Calculated properties

Calculations on a top Sn atom (originally bonded to 6 F) on SnF4(001) slab (1.65 nm² supercell) with r2SCAN+rVV10 yield a Bader charge of the Sn atom of 2.87 e and a length of the Sn atom's shortest bond to the surface of 2.03 Å.